* ReMoO6 [P4212]: PBE (remark: doubtful: it includes the strain energy of another functional's geometry) formation energy -1.82 eV per atom
* Cs2S3 [Cmc21], on the lattice of Cs2Se3: PBE mean electron effective mass 0.78 electron masses